Computed values

The Sn$_{P}$ defect in chalcopyrite MgSnP$_{2}$ was studied in HSE06, where its transition level above valence band (+3/+1) equals 0.00 eV, its transition level below conduction band (+3/+1) equals 2.09 eV, its transition level above valence band (+1/0) equals 0.48 eV, its transition level below conduction band (+1/0) equals 1.62 eV, its transition level above valence band (0/-1) equals 1.29 eV and its transition level below conduction band (0/-1) equals 0.81 eV.
S on N's site next to a vacancy of Al in wurtzite AlN (P63mc) was studied in PBE0 (remark: S_N–v_Al can rearrange into a lower defect), where its transition level above valence band (+1/0) equals 1.96 eV, its transition level above valence band (0/-1) equals 2.40 eV and its transition level above valence band (-1/-2) equals 2.87 eV.